DFT results

| Formula | Space group | Method | Remark | Result |
|---|---|---|---|---|
| Ca<sub>2</sub>MnSbO<sub>6</sub> | #12 | PET-OMat-S+D3(BJ) (machine-learned potential) | not the ground state | Voigt–Reuss–Hill shear modulus 65.68 GPa; Hill Young's modulus E<sub>H</sub> 169.8 GPa; Poisson's ratio (Voigt–Reuss–Hill average) 0.293; longitudinal acoustic velocity (polycrystalline average) 6.790 km s⁻¹; polycrystalline transverse sound velocity 3.675 km s⁻¹; θ<sub>D</sub> from elastic constants 532.6 K |
| U<sub>2</sub>RuC<sub>2</sub> | #139 | MACE-MPA-0 (machine-learned potential) | - | Voigt–Reuss–Hill shear modulus 26.06 GPa; Hill Young's modulus E<sub>H</sub> 74.69 GPa; single-crystal elastic constant C11 274.5 GPa; single-crystal elastic constant C12 172.9 GPa; single-crystal elastic constant C13 119.9 GPa; single-crystal elastic constant C33 301.8 GPa |
| Li<sub>2</sub>Ga<sub>2</sub>S<sub>3</sub>Te | #5 | r²SCAN | - | Voigt–Reuss–Hill shear modulus 21.00 GPa; Hill Young's modulus E<sub>H</sub> 54.02 GPa; Poisson's ratio (Voigt–Reuss–Hill average) 0.286; longitudinal acoustic velocity (polycrystalline average) 4.473 km s⁻¹; polycrystalline transverse sound velocity 2.448 km s⁻¹ |
| Hf2SnSe6 | P-31m | rev-vdW-DF2 | - | Voigt–Reuss–Hill shear modulus 18.09 GPa; Hill Young's modulus E<sub>H</sub> 45.65 GPa; single-crystal elastic constant C11 93.46 GPa; single-crystal elastic constant C12 27.68 GPa; single-crystal elastic constant C13 15.19 GPa; single-crystal elastic constant C33 30.71 GPa |